DFT results

Pd3PtAg2 (P2_1/m, monoclinic) was studied in DFT-r2SCAN, where its average net Bader charge per Pd atom equals -0.03 e, its average net Bader charge per Pt atom equals -0.26 e and its average net Bader charge per Ag atom equals 0.18 e.